DFT results

compound	symmetry	theory	distance to the convex hull [meV/atom]	D_calc [g/cm3]	formation enthalpy with spin-orbit coupling [eV atom⁻¹]
YCrIrO₆	P-31c, No. 163	r²SCAN+U	46	6.57	-2.178